formula	symmetry	case	functional	remark	density of states within about 0.2 eV of the Fermi level [states/eV per atom]
(001) B20 PtAl surface	P213	4.9 Å thick	PBEsol	doubtful	0.390